Computed values

r²SCAN gives tetragonal MgAl₂GeN₄ (space group I-42m) a wavenumber of the lowest-lying optical phonon at the Brillouin zone centre (negative if imaginary) of 294.2 cm⁻¹, an average κL at 300 K of 92.07 W/mK, a κph(300 K) perpendicular to the c axis of 93.27 W/mK, a c-axis component of the lattice thermal conductivity tensor at 300 K of 89.68 W/mK and an average κL at 300 K (isotopically pure) of 104.8 W/mK.
PET-OMat-S (machine-learned potential) predicts that orthorhombic BaAlIn₂Ge (space group Imm2) has a wavenumber of the lowest-lying optical phonon at the Brillouin zone centre (negative if imaginary) of 36.84 cm⁻¹.
r²SCAN gives CdBe2S2Se (space group Imm2) (-1.6% uniaxial strain along [100]) a wavenumber of the lowest-lying optical phonon at the Brillouin zone centre (negative if imaginary) of 84.80 cm⁻¹, an average high-frequency dielectric constant of 5.609 and a polarization-averaged long-wavelength refractive index of 2.368.
r²SCAN gives cubic ordered MgS₀.₂₅Se₀.₇₅ (space group Pm-3m) (under uniaxial strain of -1.6% in the [110] direction) a wavenumber of the lowest-lying optical phonon at the Brillouin zone centre (negative if imaginary) of 73.92 cm⁻¹.
GGA-PBEsol gives HgBe3Se4 (space group P-43m) a wavenumber of the lowest-lying optical phonon at the Brillouin zone centre (negative if imaginary) of 61.19 cm⁻¹.
HSE predicts that rhombohedral BaAu₂Sn (space group R-3m) has a wavenumber of the lowest-lying optical phonon at the Brillouin zone centre (negative if imaginary) of 51.55 cm⁻¹.
GGA-PBEsol predicts that rhombohedral ordered Ge₀.₆₂₅Si₀.₃₇₅ (space group R3m) (under uniaxial strain of +1.2% in the [11-20] direction) has a wavenumber of the lowest-lying optical phonon at the Brillouin zone centre (negative if imaginary) of 56.44 cm⁻¹.
vdW-DF3-opt2 gives monoclinic PdSe₂ (space group P2₁/c) a wavenumber of the lowest-lying optical phonon at the Brillouin zone centre (negative if imaginary) of 63.88 cm⁻¹.
r²SCAN predicts that trigonal Cs₃NaMoWO₈ (space group P3m1) (biaxial ε∥ = +0.5%, (0001) plane) has a wavenumber of the lowest-lying optical phonon at the Brillouin zone centre (negative if imaginary) of 31.81 cm⁻¹, an average high-frequency dielectric constant of 2.708, a polarization-averaged long-wavelength refractive index of 1.645 and a birefringence Δn (ne − no) of 0.032.
GGA-PBEsol gives trigonal BaAl₂Si₂ (space group P-3m1) a wavenumber of the lowest-lying optical phonon at the Brillouin zone centre (negative if imaginary) of 86.67 cm⁻¹.
SevenNet-l3i5 (machine-learned potential) predicts that monoclinic Lu₂HfO₅ (space group C2/c) has a wavenumber of the lowest-lying optical phonon at the Brillouin zone centre (negative if imaginary) of 80.61 cm⁻¹.
PET-OMat-S+D3(BJ) (machine-learned potential) gives skippenite (Bi₂Se₂Te) (space group R-3m) (biaxial ε∥ = -1.5%, (0001) plane) a wavenumber of the lowest-lying optical phonon at the Brillouin zone centre (negative if imaginary) of 43.95 cm⁻¹.
r²SCAN gives KAlGeO4 (space group I-4) a wavenumber of the lowest-lying optical phonon at the Brillouin zone centre (negative if imaginary) of 103.7 cm⁻¹, an average high-frequency dielectric constant of 2.421, a polarization-averaged long-wavelength refractive index of 1.556 and a birefringence Δn (ne − no) of -0.008.
r²SCAN predicts that tetragonal Ta₂Ru (space group I4/mmm) has a wavenumber of the lowest-lying optical phonon at the Brillouin zone centre (negative if imaginary) of 147.2 cm⁻¹, a basal-plane ρe-ph at 300 K of 39.74 uOhm cm, a c-axis resistivity due to electron-phonon scattering at 300 K of 60.50 uOhm cm, a total EPC strength λ of 1.653 and an electron MFP at 300 K of 3.480 nm.
PET-OMat-S (machine-learned potential) gives rhombohedral PtNi₃ (space group R-3m) (shear strain of +1.5% between the [1-100] and [0001] directions) a wavenumber of the lowest-lying optical phonon at the Brillouin zone centre (negative if imaginary) of 71.12 cm⁻¹.
r²SCAN predicts that orthorhombic BeZn₄SeTe₄ (space group Imm2) (biaxial ε∥ = -1.5%, (001) plane) has a wavenumber of the lowest-lying optical phonon at the Brillouin zone centre (negative if imaginary) of 45.89 cm⁻¹, an average high-frequency dielectric constant of 7.444 and a polarization-averaged long-wavelength refractive index of 2.728.